According to r2SCAN, Sc5HfN5 in C2/m has an atomic volume of 12.5 Å³ per atom.
At the Boltzmann equation in r2SCAN level, BeGeSbP in Cc shows a proportion of κ_L due to wave-like phonon tunnelling at 300 K (Boltzmann equation, r2SCAN) of 0.08 %, a lattice thermal conductivity anisotropy ratio κ_max/κ_min at 300 K (BTE, r2SCAN) of 1.11, a lowest directional κ_L at 300 K (r2SCAN, phonon BTE) of 30.48 W m-1 K-1, a mean relative phonon linewidth at 300 K (BTE, r2SCAN) of 0.38 %, a κ_l,avg (300 K, phonon BTE, r2SCAN) of 31.68 W m-1 K-1 and a r²SCAN κ_l,avg at T = 300 K and grain size d = 20 nm of 3.58 W m-1 K-1.
At the r2SCAN level, inverse trirutile Cr2TeO6 shows an elastic shear modulus of 117 GPa and an E-modulus of 298 GPa.
At the r2SCAN+D4 level, mitrofanovite Pt3Te4 in R-3m shows a mass per unit volume of 10.92 g/cm^3, a ΔE vs. competing phases of -6 meV/atom and a density of states at the Fermi energy of 0.29 per eV per atom.
At the r2SCAN level, Ti4MgN5 in I4/m shows a net spin moment of 0.00 Bohr magnetons per atom.
At the r2SCAN level, Mg5SrO6 in C2/m shows a compression modulus of 142 GPa.
According to r2SCAN, kesterite Cu2ZnSnSe4 in I-4 has a compression modulus of 64 GPa.
According to phonons at Γ and the response to a field (r2SCAN), SnGaInO5 in P2/m has an ε_static as supplied to AMSET of 9.8 and an effective polar optical phonon energy of 63 meV.
According to DD-RSH-CAM with spin-orbit coupling, PbBaLi2O4 in I-42m has a computed E_gap of 4.48 eV.
At the r2SCAN+rVV10 level, ikunolite (Bi4S3) shows a phonon mean-free-path at a normalised accumulated thermal conductivity of 0.5 at 300 K (Peierls–Boltzmann equation, r²SCAN) of 13.7 nm and a Γ_4ph/Γ_total of heat-carrying phonons at 300 K (r2SCAN, BTE) of 14.0 %.
At the G0W0 from r2SCAN (with r2SCAN's spin-orbit coupling added) level, Ca3GeN3 in R-3 shows a computed min. direct gap (G0W0, incl. SOC) of 1.89 eV and a computed offset of the smallest direct gap above the band gap in G0W0 with SOC of 0.35 eV.
At the r2SCAN+rVV10 level, the (102) surface of K2WSe4 in Pnma shows a surface energy of 0.25 J/m2.